crystal; system; method; remark; maximum harmonic vibrational wavenumber of H [cm-1]; H Bader charge [e]
a-Ga-Zn-O (Ga:Zn = 2:1) containing an H_i defect; charge -1, H coordinated to Ga at 1.59 Å, nearest-neighbour O of H at 2.54 Å; DFT-r2SCAN; "a learned potential made the glass; this method's wavenumbers just missed their lab check"; 1831; -0.45
V_O + 1H defect complex in low-density a-InGaZnO4, ρ = 5.24 g cm⁻³; charge -1, H coordinated to Ga at 1.55 Å, nearest-neighbour O of H at 2.72 Å; DFT-r2SCAN; "a learned potential made the glass; this method's wavenumbers just missed their lab check"; 1965; -0.41
interstitial H in a non-crystalline In-Ga-Zn mixed oxide (In:Ga:Zn = 3:2:1 by moles of metal); charge -1, H coordinated by Ga at 1.57 Å and Zn at 1.82 Å, nearest-neighbour O of H at 2.29 Å; DFT-r2SCAN; "a learned potential made the glass; this method's wavenumbers just missed their lab check"; 1929; -0.41
H_O (one H on an O site) in amorphous In-Ga-Zn oxide with In:Ga:Zn = 1:1:4; charge +1, H coordinated by Ga at 1.74 Å and Zn at 1.77 Å, nearest-neighbour O of H at 2.52 Å; DFT-r2SCAN; "a learned potential made the glass; this method's wavenumbers just missed their lab check"; 1328; -0.48
interstitial H in amorphous In-Ga-Zn oxide (In:Ga:Zn = 2:1:1); charge -1, with H bonded to In at 1.77 Å, and 2.78 Å from the nearest O; DFT-r2SCAN; "a learned potential made the glass; this method's wavenumbers just missed their lab check"; 1587; -0.41
a-Ga-Zn-O (Ga:Zn = 1:1) containing an H_i defect; -1 charge state, H–Zn bond lengths 1.68 Å and 1.74 Å, shortest H···O distance 2.74 Å; DFT-r2SCAN; "a learned potential made the glass; this method's wavenumbers just missed their lab check"; 1462; -0.45
H-occupied O vacancy in amorphous In-Ga oxide with In:Ga = 2:1; total charge +1, H lying 2.61 Å from the closest O and forming bonds of 1.90, 2.29 and 2.33 Å to In; DFT-r2SCAN; "a learned potential made the glass; this method's wavenumbers just missed their lab check"; 1156; -0.48
H-occupied O vacancy in amorphous In-Ga oxide with In:Ga = 1:5; charge -1, H coordinated by Ga at 1.69 Å and In at 1.92 Å, nearest-neighbour O of H at 2.55 Å; DFT-r2SCAN; "a learned potential made the glass; this method's wavenumbers just missed their lab check"; 1538; -0.45
a-Ga-Zn-O (Ga:Zn = 1:5) containing an H_i defect; -1 charge state, H–Zn bond lengths 1.66 Å and 1.68 Å, shortest H···O distance 2.61 Å; DFT-r2SCAN; "a learned potential made the glass; this method's wavenumbers just missed their lab check"; 1388; -0.40
interstitial H in a non-crystalline In-Ga-Zn mixed oxide (In:Ga:Zn = 10:1:1 by moles of metal); charge -1, H coordinated by In at 1.82 Å and Zn at 2.16 Å, nearest-neighbour O of H at 2.61 Å; DFT-r2SCAN; "a learned potential made the glass; this method's wavenumbers just missed their lab check"; 1354; -0.41
H_O (one H on an O site) in amorphous In-Ga-Zn oxide with In:Ga:Zn = 5:1:6; charge +1, H coordinated by Ga at 1.63 Å and Zn at 1.72 Å, nearest-neighbour O of H at 2.67 Å; DFT-r2SCAN; "a learned potential made the glass; this method's wavenumbers just missed their lab check"; 1738; -0.44
H_i in amorphous In2O3; charge -1, H coordinated to In at 1.72 Å, nearest-neighbour O of H at 2.53 Å; DFT-r2SCAN; "a learned potential made the glass; this method's wavenumbers just missed their lab check"; 1735; -0.32
a-In-Zn-O (In:Zn = 5:1) containing an H_i defect; -1 charge state, H–In bond lengths 1.85 Å and 1.88 Å, shortest H···O distance 2.62 Å; DFT-r2SCAN; "a learned potential made the glass; this method's wavenumbers just missed their lab check"; 1684; -0.46
O vacancy occupied by a single H atom in a-Ga2O3; -1 charge state, H–Ga bond lengths 1.68 Å and 1.90 Å, shortest H···O distance 2.32 Å; DFT-r2SCAN; "a learned potential made the glass; this method's wavenumbers just missed their lab check"; 1508; -0.50
H-occupied O vacancy in amorphous In-Zn oxide with In:Zn = 1:1; charge +1, H coordinated by Zn at 1.77 Å and In at 2.00 Å, nearest-neighbour O of H at 2.85 Å; DFT-r2SCAN; "a learned potential made the glass; this method's wavenumbers just missed their lab check"; 1117; -0.46
interstitial H in a non-crystalline In-Sn-Zn mixed oxide (In:Sn:Zn = 3:1:2 by moles of metal); charge -1, H coordinated by Sn at 1.86 Å and In at 2.07 Å, nearest-neighbour O of H at 2.49 Å; DFT-r2SCAN; "a learned potential made the glass; this method's wavenumbers just missed their lab check"; 1377; -0.42